We ran PET-OMat-S (machine-learned potential) on orthorhombic ordered Ta₀.₅Nb₀.₅As in Imm2, #44 (+0.5% biaxial strain parallel to (001)) (remark: without LO-TO splitting) and found that its highest optical phonon frequency at Γ is 268 cm-1.